## Zr2PdSb3 [P-4m2], (100) surface, ending in half a plane of ZrSb2 over ZrPdSb
r²SCAN results
surface energy: 1.26 J/m2

## trigonal GeSiTe3 [P-31m, No. 162], (0001) face, outermost layer 3 Te, subsurface Si
r2SCAN+rVV10 results
surface energy: 0.17 J/m2

## orthorhombic Ba2Pd5Ge4 [Cmce, No. 64], (010) face, outermost layer Pd, subsurface Ba
r²SCAN results
surface energy: 1.02 J/m2

## orthorhombic SrCa2Ag [Cmcm, No. 63], (010) face, outermost layer Sr, subsurface 2 Ca
r²SCAN results
surface energy: 0.42 J/m2

## hexagonal Cs3W2Cl9 [P63/mmc, No. 194], (0001) face, outermost layer Cs, subsurface 3 Cl
r2SCAN+U+rVV10 results
surface energy: 0.19 J/m2

## monoclinic Pr(HF)(BF4)2F [P21/m, No. 11], (10-1) face, outermost layer F (out of 4 F), subsurface F (out of F2B), H, FB (out of F2B), 3 F (out of 4 F) and FB
r²SCAN results
surface energy: 0.37 J/m2

## orthorhombic Ca2ZnCrN4 [Pmn21, No. 31], (110) face, outermost layer Zn, subsurface N
r²SCAN results
surface energy: 0.91 J/m2

## stranskiite (CuZn2(AsO4)2), (11-1) face, outermost layer O, subsurface O and ZnO
r²SCAN results
surface energy: 0.66 J/m2

## LiSr2Fe2N3 [C2/c], (110) surface, ending in FeN over Sr
r²SCAN results
surface energy: 1.06 J/m2

## tetragonal TiV2N [P4/nmm, No. 129], (001) face, outermost layer TiN, subsurface V
r²SCAN results
surface energy: 1.89 J/m2

## hexagonal La2YMg6 [P6/mmm, No. 191], (0001) face, outermost layer a half-occupied layer of La2Y, subsurface 6 Mg
r²SCAN results
surface energy: 0.88 J/m2

## tetragonal ZnIn4Ga [I422, No. 97], (101) face, outermost layer a half-occupied layer of Ga, subsurface In
r²SCAN results
surface energy: 0.43 J/m2

## monoclinic MnNbS5 [P21/m, No. 11], (201) face, outermost layer a half-occupied layer of S, subsurface 2 S, a half-occupied layer of S and S
r2SCAN+rVV10 results
surface energy: 0.29 J/m2

## C15 ZrCo2 [Fd-3m], (110) surface, ending in half a plane of Co over ZrCo
r²SCAN results
surface energy: 2.43 J/m2

## 2H-WS2 [P63/mmc, No. 194], (0001) face, outermost layer S, subsurface W
r2SCAN+rVV10 results
surface energy: 0.19 J/m2

## Al2TeSe4 [I4/m], (100) surface, ending in 2 Se over Al2Te
r2SCAN+rVV10 results
surface energy: 0.36 J/m2